Formula	Symmetry	Functional	Remark	Result
Ti₂Bi	I4/mmm, No. 139	r2SCAN	without LO-TO splitting	highest optical phonon frequency at Γ 264 cm^-1
black arsenic	-	HSE06 + SOC	-	thermoelectric power of the undoped crystal parallel to the a axis at 300 K 119 μV/K; thermoelectric power of the undoped crystal parallel to the a axis at 600 K 83 μV/K; thermoelectric power of the undoped crystal parallel to the a axis at 900 K 38 μV/K; intrinsic Seebeck coefficient along the b axis at 300 K -345 μV/K; intrinsic Seebeck coefficient along the b axis at 600 K -246 μV/K; intrinsic Seebeck coefficient along the b axis at 900 K -210 μV/K
Sr₂MnHfS₅	Cmc2₁, No. 36	r²SCAN and PBEsol+U	-	high-frequency relative permittivity 6.47; ε0 − ε∞ 15.9; optical refractive index 2.54; birefringence Δn 0.258; normal-incidence reflectivity from ε∞ 0.190; optical polarizability 32.3 Å³ per formula unit
EuGe₃	P6₃/mmc, No. 194	PBEsol	-	plasma frequency per spin channel 3.4 eV; single-spin density of states at the Fermi energy 0.28 per eV per atom; λep in each spin channel 0.56; transport electron-phonon coupling constant for each spin channel 0.74